Computed values

| Compound | Symmetry | System | Functional | Remark | Result |
|---|---|---|---|---|---|
| LiCaBi | #62 | (100) facet, film thickness 11.5 Å | DFT (r2SCAN) | - | calculated bandgap 0.78 eV |
| Ca₅Ge₃H | #69 | Si_Ge center (9-fold site), 1 of 12 replaced | HISS | - | density of states within about 0.4 eV of the Fermi energy 0.405 states/eV per atom |
| Ba₂Ga₃Si | #187 | (112̄0) facet, film thickness 8.6 Å | DFT (PBEsol) | - | WF 3.21 eV |
| CaMgRuH₆ | #216 | Fe_Ru center, 1 of 4 replaced | DFT-LDA | - | energy of substitution 0.22 eV |
| Cs₂NbSeCl₅ | #107 | (100) facet, film thickness 7.3 Å | hybrid DFT (HSE06) | - | calculated bandgap 2.99 eV |
| Ag₂In₂S₃Te | #5 | As_Te center, 12.5% As doping | hybrid DFT (HSE06) | - | calculated widest band gap in the vicinity of the Fermi level 0.808 eV; calculated highest occupied to lowest unoccupied eigenvalue gap 0.808 eV; M_tot per cell 1 μB; max. atomic spin moment m_s 0.380 μB |
| InAuCuBi | #156 | V_Cu (q = 0) center, vs. pure elements, 36 atoms/cell | r²SCAN-L | doubtful: it includes the strain energy of another functional's geometry | defect formation energy -0.06 eV |
| Ag₂TeI₆ | #162 | nanosheet, 2L | HSE06+D3 | - | valence band maximum below the vacuum level 6.50 eV |
| Cs₂KRbTe₄Se₂ | #8 | - | DFT-LDA | doubtful: it includes the strain energy of another functional's geometry | mixing energy relative to Cs₂KRbTe₆ and Cs₂KRbSe₆ in the Cm structure 59.77 meV atom⁻¹ |
| CaZnSn | #216 | - | DFT (PBEsol) | - | ν_H 0.225; polycrystalline longitudinal sound velocity 4.288 km s⁻¹; isotropic aggregate V_S 2.555 km s⁻¹; Debye temperature from elastic constants 292.2 K |
| Ba2Pt2In | C2/c | (010) surface, 9.3 Å film | DFT (PBEsol) | - | surface formation energy 0.85 J/m² |
| ordered CdS₀.₈₇₅Se₀.₁₂₅ | #25 | Zn_Cd center (site 2 of 6), 1 of 16 replaced | HSE12 | - | calculated widest band gap in the vicinity of the Fermi level 2.292 eV; calculated highest occupied to lowest unoccupied eigenvalue gap 2.292 eV |
| Ba₄Al₅ | #194 | Cs_Ba center (10-fold site), 1 of 16 replaced | DFT (PBEsol) | doubtful | energy of substitution 0.84 eV |
| Fe₂GaSi | #123 | Nᵢ (q = 0) center, supercell size: 32 atoms | DFT (r2SCAN) | doubtful | M_tot per cell 0.143 μB |
| YbFe₄Ge₂ | #136 | - | DFT (PBEsol) | - | magnetization M 0.62 μB/atom |
| Sr₂AlO₄ | #139 | - | MACE-MPA-0 (machine-learned potential) | - | formation enthalpy -2.81 eV atom⁻¹ |
| RhCu₃Ga₃ | #176 | (0001) facet, film thickness 10.3 Å | DFT (r2SCAN) | - | surface formation energy 1.13 J/m² |
| FeNiGa₂ | #123 | Si_Ga center, 1 of 16 replaced | DFT (r2SCAN) | - | unit-cell edge length a 4.000 Å; lattice constant c 2.910 Å; average of the 8 shortest interatomic distances from the doping site 2.411 Å; relative variation of the volume per atom -0.649 % |
| Ga₂Al₅P₇ | #44 | - | DFT (PBEsol) | - | unit-cell edge length a 3.865 Å; b-axis length 27.04 Å; lattice constant c 5.459 Å |
| Pd₄AgO₈ | #12 | S_O center (site 2 of 3), 1 of 16 replaced | DFT (r2SCAN) | - | density of states within about 0.4 eV of the Fermi energy 0.462 states/eV per atom |
| TiCuGeSi | #129 | (101) facet, film thickness 10.0 Å | BEEF-vdW | - | density of states within about 0.2 eV of the Fermi energy 0.640 states/eV per atom |
| CsRbAg6S4 | C2/m | - | HISS+SOC | - | calculated bandgap 3.32 eV |
| Mo2RhCo | P4/mmm | W substituting for Mo, 1 in 16 | DFT (PBEsol) | - | density of states within about 0.4 eV of the Fermi energy 0.719 states/eV per atom |
| tin ditelluride | #164 | - | optB86b-vdW | - | calculated bandgap 0.00 eV |